Computed values

Compound; Space group; System; Theory; Remark; Mean Bader charge per atom for 2 Zr atoms lying 3.9 Å from the defect center [e]; q_Bader(Zr) for one atom 4.2 Å from the defect center [e]; q_Bader(O) for one atom 4.2 Å from the defect center [e]
monoclinic ZrO2; P21/c; Cr on Zr's site, charge +2; r²SCAN; "metastable, as the same atoms form a lower defect; the ground state's spin is unsure"; 2.66; 2.63; -1.35